Computed values

CH<sub>3</sub>-Si(111) (every atop Si site bearing one CH<sub>3</sub>), etch step (*Si)3Si(CH3) + HF(g) + HF(g) → (*Si)3SiF + CH4(g) + HF(g) (HF replacing CH3, with a second HF as the proton's relay), 1.15 nm² cell by RPBE//r2SCAN+rVV10 (remark: r2SCAN+rVV10 missed its lab check on barriers; a lower path may exist) → activation barrier (from the adsorbed state) 2.57 eV, transition-state energy (relative to the separated reactants) 2.39 eV, reverse barrier (from the adsorbed products) 4.04 eV
gas-phase WH(O)2Cl + SiH4 ligand-exchange product complex before dissociation into WH2(O)2 and SiH3Cl, singlet by PBE0-D3(BJ)//ωB97X-D3(BJ) (remark: not checked against measurements) → enthalpy at 298 K relative to the separated reactants 30.4 kJ/mol